DFT results

tetragonal LaInSb2 (space group I4_1/amd) / r²SCAN / net spin moment 0.0 μB/atom
RbKTeSe2 (space group Cm) / G₀W₀@r²SCAN / smallest direct energy gap from single-shot GW with r²SCAN orbitals and eigenvalues 2.09 eV / direct QP gap minus fundamental QP gap (G_0W_0 from r2SCAN) 0.04 eV
half-Heusler ScPtBi / r²SCAN / cell volume per atom 23 Å³/atom
tetragonal RhHg2 (space group P4/mmm) / PBEsol / ω_log 9.3 meV / λ × mean-squared phonon energy 21 meV²